DFT results

Q: What does SevenNet-l3i5+D3(BJ) (machine-learned potential) give for ScAlO3 (space group R32)?
A: The elastic modulus C44 is 97.23 GPa.

Task: estimate the PBEsol result for In2PAs (11-20) (space group P3m1) (thickness t = 6.3 Å).
Answer: calculated E_g^dir 1.375 eV

Task: estimate the LDA result for AlIn2Sb3 (11-20) (space group P3m1) (thickness t = 4.5 Å).
Answer: electron affinity 3.8 eV

Q: What does LDA give for a two-dimensional crystal of indium(II) telluride (space group P6_3/mmc) (layer count 3)?
A: The E_vac − E_VBM is 5.0 eV.

Task: estimate the PBEsol result for KPb (space group P4/mmm) (remark: doubtful: the cell and its end members may not have kept one structure).
Answer: mixing energy relative to K and Pb in the Fm-3m structure -50.55 meV atom⁻¹

Q: What does PBEsol give for a neutral F interstitial in GeSi5 (space group P3m1) (24-atom cell, Ge-rich)?
A: The ΔE_f is -1.4 eV.

Task: estimate the PBE result for the (11-20) surface of AlNbN2 (space group R-3m) (8.6 Å film).
Answer: DOS within ~0.2 eV of E_F 0.204 states/eV per atom

Q: What does PBE give for a neutral Se vacancy in 2H-WSe2 (space group P63/mmc) (24-atom cell)?
A: The calculated largest spacing between adjacent energy levels near the Fermi level is 0.535 eV and the calculated electronic gap between occupied and empty levels is 0.535 eV.
Measurements on WSe2 (P63/mmc) find a band gap of 1.2 eV (n-type).

Task: estimate the PBEsol result for Al3Ru2 (space group I4/mmm).
Answer: volume 13 A^3/atom

Task: estimate the r²SCAN result for the (110) surface of MgZnO2 (space group P4/mmm) (12.7 Å film).
Answer: E_vac − E_VBM 4.6 eV

Task: estimate the PBE result for Sn substituting for As (site 2 of 5) in Al2Ga3As5 (space group R3m) (dopant: Sn, 6.67%).
Answer: lattice parameter a 4.084 angstrom, c 49.92 angstrom, average distance from the dopant site to its 4 nearest neighbors 2.604 angstrom and per-atom volume change ΔV/V_0 1.592 %

Task: estimate the r²SCAN result for Nb substituting for Zr in Ba2ZrSnO6 (space group P4/mmm) (1 in 4).
Answer: substitution energy E_sub 2.9 eV

Task: estimate the PET-OMAD-S (machine-learned potential) result for Al2BP3 (100) (space group I-4m2) (thickness t = 5.4 Å).
Answer: surface energy σ 1.1 J m-2

Task: estimate the mBJ result for ilmenite-type MnSnO3 (space group R-3).
Answer: largest single-site spin moment (m_max) 4.525 μB

Task: estimate the PBE result for the (11-20) surface of RhCo (space group P-6m2) (6.6 Å film).
Answer: DOS within ~0.2 eV of E_F 1.299 states/eV per atom, spin polarisation of the electronic states near the Fermi level -41.86 % and largest single-site spin moment (m_max) 2.086 μB

Task: estimate the PBEsol result for AgCa (100) (space group Cmcm) (thickness t = 8.2 Å) (remark: doubtful: it includes the strain energy of another functional's geometry).
Answer: surface energy σ 0.7 J m-2